Computed values

According to MACE-MPA-0 (machine-learned potential), WCo8 (#139) has an enthalpy of formation of 0.0 eV atom⁻¹. At the PBEsol level, Sc2Zn (#139) shows an enthalpy of formation of -0.2 eV atom⁻¹. According to optB86b-vdW, Co2VSiGe (#63) (remark: doubtful: it includes the strain energy of another functional's geometry) has an enthalpy of formation of -0.1 eV atom⁻¹. At the r2SCAN level, PbGeSn4S4TeSe (#8) shows an enthalpy of formation of -0.4 eV atom⁻¹.